BaCuSi (P4/nmm), (100) facet, d_slab = 8.3 Å / PET-OMAD-S (machine-learned potential) / surface energy: 0.6 J/m²
Ni4CuSn (C2/m) / BEEF-vdW (remark: doubtful: it includes the strain energy of another functional's geometry) / formation energy: -0.1 eV per atom
Pt4CoNiCu8 (P2/m) / PBEsol / magnetic moment: 0.1 μB per atom
ZrSnPtS6 (Cm), sheet, 2 layers / optB88-vdW / electron effective mass: 1.30 electron masses
Sc3S4 (P-1) / PBEsol / density of states within about 0.4 eV of the Fermi level: 0.287 states/eV per atom
ordered In0.2Al0.8P0.8As0.2 (Imm2), neutral antisite indium on the aluminum sublattice (site 3 of 4), supercell of 30 atoms / HISS / calculated widest gap near the Fermi level: 2.248 eV / calculated gap between filled and empty levels: 2.248 eV
Np4O4IBr3 (I4mm) / rev-vdW-DF2 (remark: doubtful: the cell and its end members may not have kept one structure) / energy of mixing from NpOI and NpOBr in the P4/nmm structure: 7.116 meV/atom
ordered Hf0.5Ti0.5Ni (P2_1/m), (100) facet, d_slab = 9.5 Å / r2SCAN / mean distance to the nearest neighbour: 2.521 Å / distance between the film's outermost nuclei: 7.334 Å / shortest distance between two atoms: 2.451 Å